DFT results

Calculations on a hydroxyl's O at interstitial H (charge -1; with two electrons trapped on metals) in amorphous InGaZnO4 (cooled at 270 K/ps) with LAK on r²SCAN geometries (remark: such values missed their lab check; a learned potential made the glass; some sites may ionize in a larger cell; some sites aren't minima in HSE06; most sites include a lasting rearrangement of the glass; most sites are probably less stable than at charge +1) yield a size of the quadrupole coupling C_Q of ¹⁷O (mean over 32 sites) of 5.79 MHz, a size of the quadrupole coupling C_Q of ¹⁷O (lowest of 32 sites) of 3.51 MHz, a size of the quadrupole coupling C_Q of ¹⁷O (highest of 32 sites) of 7.45 MHz, a scatter (1σ) of the size of the quadrupole coupling C_Q of ¹⁷O (over 32 sites) of 1.10 MHz, a size of the quadrupole coupling C_Q of ¹⁷O (mean over the 3 sites where it's bonded to 2 Ga and 1 Zn) of 5.37 MHz and a size of the quadrupole coupling C_Q of ¹⁷O (mean over the 4 sites where it's bonded to 2 In) of 5.96 MHz.

Calculations on MoF<sub>6</sub>(ads) → MoF<sub>5</sub>(ads) + F(ads) on Mo(110) at a F precoverage of 10.7 nm⁻² (in-plane cell area 1.12 nm²) with harmonic transition-state theory on RPBE//rev-vdW-DF2 (remark: the layer has a lower arrangement that the search missed; the layer rearranges into a higher form than its reference, and a lower one may exist; any barrier to entering the layer is left out; DFT didn't follow the whole path; may be too fast, as any rise to the separated fragments isn't counted) yield a log10 of the reaction probability per collision from the gas (300 °C, if the layer doesn't block it) of -3.3.

With r²SCAN ΔSCF on r²SCAN+rVV10 geometries, we obtain for a surface Si atom (bonded to 3 Si, and to C of the adsorbate; 0.4 Å below the adsorbate-free surface's top heavy atom) beside intact adsorbed CF3COOH on bare Si(100) in the p(2×2) buckled-dimer reconstruction (surface concentration Γ = 0.85 nm⁻²) (remark: at best metastable, as a reacted form is lower) a core-level Si 2p3/2 binding energy (from the vacuum level of the adsorbate-free surface, calibrated to one measured line) of 104.39 eV, a core-level Si 2p3/2 binding-energy shift (relative to the substrate's own line) of 0.15 eV, an initial-state part of the Si 2p3/2 shift (relative to the substrate's own line) of 0.03 eV and a final-state (screening) part of the Si 2p3/2 shift (relative to the substrate's own line) of 0.12 eV.

Calculations on the TS2 structure on the Ge–Sn cleavage pathway of GeF<sub>3</sub>-SnH<sub>3</sub> (a molecular model of GeSn) reacting with HF in water (3 further explicit waters, etchant at 1 mol/L, associative path; at this point: Ge-F forms and H transfer) with B3LYP-D4/C-PCM yield a Ge-Sn distance (bond to the leaving group) of 2.630 Å, a magnitude of the imaginary frequency of 154 cm-1, a Ge-F distance (forming bond) of 2.162 Å and an angle between the forming bond and the bond to the leaving group of 176 degrees.

Calculations on a surface Al atom (bonded to 3 O, and to Cl of the adsorbate; 0.1 Å below the adsorbate-free surface's top heavy atom) beside reacted HCl (split into Cl (on Al) and H (on O)) on bare amorphous Al2O3 (coverage 0.90 per nm²) with HSE06 ΔSCF on r²SCAN+rVV10 geometries (remark: its lab check passed, but had no case like this; one small patch, and a learned potential made the glass; other products may be lower) yield a core-level Al 2p3/2 binding-energy shift (relative to the substrate's own line) of -0.07 eV.

Calculations on a surface O atom (bonded to Si, and to W of the adsorbate; 0.1 Å above the adsorbate-free surface's top heavy atom) beside the adsorbed product of the step O-WF5* + BEt3 → O-WEtF4* + BEt2F (earlier: WF6 binds at O-H and loses F as HF) on α-cristobalite SiO2(101) with 4.9 single silanols per nm² (coverage 0.61 per nm²) with r²SCAN+rVV10 (remark: the product may have lower forms) yield a bond length O-Si of 1.65 Å and a bond length O-W (to the adsorbate) of 1.83 Å.

With r²SCAN-D4//ωB97X-D3(BJ), we obtain for the gas-phase dissociative electron attachment e⁻ + PbO → Pb⁻ + O (remark: not checked against measurements) a thermochemical threshold energy at 0 K of 3.44 eV.

Calculations on a freestanding nanowire (growth direction [110], diameter 1.02 nm) of NiSi<sub>2</sub> [Fm-3m, cubic] (Ni<sub>8</sub>Si<sub>16</sub> per period, 24 atoms in total) with PBEsol on rescaled r²SCAN geometries yield a density of states at the Fermi level of 0.295 states/(eV atom).

Calculations on O at the P position (O<sub>P</sub>) in zinc-blende BP [F-43m, cubic] (1E20 defects/cm3 of charge -1, O relaxes away from the ideal site, phonon scattering by carriers not included) with HSE06 (partly with r²SCAN force constants) + T-matrix and Boltzmann transport (remark: the same calculation in r2SCAN missed its lab check on dopants that give free carriers; from a small supercell, whose images affect the defect strongly) yield a mean phonon-defect scattering rate (1.5 THz) of 0.24 ns⁻¹, a mean phonon-defect scattering rate (2 THz) of 0.82 ns⁻¹, a mean phonon-defect scattering rate (3 THz) of 5.7 ns⁻¹, a mean phonon-defect scattering rate (4 THz) of 36 ns⁻¹, a mean phonon-defect scattering rate (6 THz) of 160 ns⁻¹ and a mean phonon-defect scattering rate (8 THz) of 120 ns⁻¹.

With HSE06 (partly with r²SCAN force constants) + T-matrix and Boltzmann transport, we obtain for Li in an interstitial position (Li<sub>i</sub>) in beta-Ga<sub>2</sub>O<sub>3</sub> (q = +1, defect density 1×10²⁰ cm⁻³, RTA at 300 K, without phonon-carrier scattering) (remark: the same calculation in r2SCAN missed its lab check on dopants that give free carriers; the defect's scattering is probably a little low) a phonon frequency (below which 50% of the heat is carried) of 2.1 THz and a phonon mean free path (below which 50% of the heat is carried) of 77 nm.

Calculations on CH<sub>2</sub> adsorbate on a clean TiO<sub>2</sub>(101) substrate (anatase phase) (adsorbed as the whole molecule, 0.86 per square nanometre) with rev-vdW-DF2//r²SCAN+rVV10 (remark: not checked against measurements) yield an adsorption energy (negative if bound) of -3.15 eV.

Calculations on rock salt AlN with Si on 12.5% of the cation sites and compensating vacancies on 4.17% of the cation sites (stress-free, one quasi-random Al40Si6N48 cell) with LDA (remark: not checked against measurements) yield a lattice constant a of 3.991 Å.

With HSE06, we obtain for a H–N defect pair (H<sub>i</sub>–N<sub>i</sub>) in monoclinic HfO<sub>2</sub> (spin-polarized, total moment 1 μB at charge state +1 and 0 μB at charge state 0, not the lowest-energy structure but a metastable one at charge state 0) (remark: one charge is never the lowest (negative U)) a mass-weighted displacement ΔQ between the charge states (+1/0) of 2.96 amu^½ Å and a largest displacement of an atom between the charge states (+1/0) of 0.26 Å.

With r²SCAN+rVV10, we obtain for β-Si3N4(0001) with 6.0 Cl and 6.0 NH per nm² (remark: this level lies at the slab's back; a thin slab's edges, which may be those of its other face) a conduction band minimum relative to the vacuum level of -1.81 eV.

With scalar-relativistic ωB97M-V, we obtain for an isolated pair of neutral Re and Pb atoms (lowest electronic state found, relative to the separate atoms) (remark: not checked against measurements; lacks spin-orbit coupling, which matters here) an interaction energy (1.2 Å apart) of 149.5 eV, an interaction energy (1.3 Å apart) of 98.85 eV, an interaction energy (1.4 Å apart) of 65.88 eV, an interaction energy (1.5 Å apart) of 43.85 eV, an interaction energy (1.6 Å apart) of 29.13 eV and an interaction energy (1.8 Å apart) of 11.60 eV.

With HSE06, we obtain for Rh at the Zn position (Rh<sub>Zn</sub>) in ZnO (remark: a charge may not be stable) a zero phonon line (electron capture at charge +1) of 1.35 eV, a relaxation energy (electron capture at charge +1) of 1.10 eV, a mean phonon energy (electron capture at charge +1) of 62 meV, a lower bound on the Huang Rhys factor (electron capture at charge +1) of 17.7 and a classical barrier to nonradiative capture (electron capture at charge +1) of 0.01 eV.

With PBEsol, we obtain for S at the Σ5 (310)[001] symmetric tilt grain boundary in fcc Cu (one solute atom per 0.81 nm²) (remark: only its sign in r2SCAN was checked against measurements) a Rice-Wang change in the work of separation per solute atom (negative if embrittling) (solute at its most stable site on either fracture surface) of -1.55 eV.

With rev-vdW-DF2, we obtain for CCO on Rh(111) with 7.9 preadsorbed O atoms per nm² (in-plane cell area 1.01 nm²) (remark: this method missed its lab check on clean surfaces; the layer rearranges into a higher form than its reference, and a lower one may exist; the search may have missed a lower arrangement of the layer) a formation energy (against CH4(g), H2O(g) and H2(g)) of 3.90 eV and a change in adsorption energy from the clean surface (positive if weaker) of 1.11 eV.

Calculations on layered hexagonal (held flat) AlN with Zn on 8.33% of the cation sites and V on 4.17% of the cation sites (stress-free, one quasi-random Al42Zn4V2N48 cell) with r²SCAN+rVV10 yield an effective coordination number of N of 4.5 and a mean bond length of N of 1.946 Å.

Calculations on gaseous AuI (name: gold monoiodide) with PBE0-D3(BJ)//ωB97X-D3(BJ) (remark: not checked against measurements; includes a large, rough spin-orbit shift) yield a vertical ionization energy of 9.01 eV and an adiabatic ionization energy of 9.01 eV.

With RPBE//rev-vdW-DF2, we obtain for CdI2-type CoBr<sub>2</sub> (remark: not checked against measurements; open d shells are described poorly without a U) a harmonic enthalpy of formation at 298 K (from solid Co and Br2 gas at 1 bar) of -0.306 eV/atom.

With r²SCAN, we obtain for a Ga dangling bond (backed by three N) with Si in place of the Ga near the interface of SiO2 on the polar faces of GaN (at a depth of 0.7 Å in GaN, measured from interface 1 between its Ga face (0001) and SiO<sub>2</sub>) (remark: one site in one model; not checked against measurements) a passivation reaction energy (negative if exothermic) exchanging atoms with Si and α-Ga (Fermi level at mid-gap of GaN) of -0.36 eV.

With rev-vdW-DF2//r²SCAN+rVV10, we obtain for HCOOH adsorbed on bare Ru(0001) surface (A = 1.01 nm² per cell) (remark: this method missed its lab check on desorption) a molecular adsorption energy (negative if bound) of -0.82 eV.

Calculations on one Ar atom on free-standing monolayer 1H-MoS2 with O in place of one S of the upper face with RPBE-D3(0) on r²SCAN+rVV10 geometries (remark: r2SCAN+rVV10 missed its lab check on the few such cases measured) yield an adsorption energy (in its physisorption well on the upper side, negative if bound) of -0.133 eV.